Calculated properties

LaLiCdAs2 (P3m1, no. 156)
functional: r²SCAN0
volume per atom: 23.8 Å³/atom